Computed values

hybrid DFT (HSE06) predicts that the V<sub>Si</sub>–F<sub>i</sub> complex in 4H-SiC (4H polytype, charge 0, spin 3/2, on the hexagonal site of Si, about Cs symmetry, nucleus: C with 4 Si at 1.87 to 1.90 Å, 2.87 Å from the atom with the most spin, mean of 2 alike) (remark: a state with opposed spins is lower; not HSE06's ground state) has a principal ¹³C hyperfine coupling constant of smallest magnitude of 5.68 MHz, a ¹³C hyperfine principal value A<sub>2</sub> (intermediate in magnitude) of 5.78 MHz, a largest-magnitude principal value of the ¹³C hyperfine tensor of 10.1 MHz and a core-polarization contribution to the ¹³C isotropic hyperfine coupling constant of -1.33 MHz. hybrid DFT (HSE06) gives the Cl<sub>C</sub> defect in C [Fd-3m] (charge 0, spin 3/2, about C2v symmetry, nucleus: C with 4 C at 1.52 to 1.55 Å, 2.29 Å from the atom with the most spin, mean of 4 alike) (remark: the ground state is unsure) a principal ¹³C hyperfine coupling constant of smallest magnitude of 10.9 MHz, a ¹³C hyperfine principal value A<sub>2</sub> (intermediate in magnitude) of 11.0 MHz, a largest-magnitude principal value of the ¹³C hyperfine tensor of 13.9 MHz and a core-polarization contribution to the ¹³C isotropic hyperfine coupling constant of -0.58 MHz.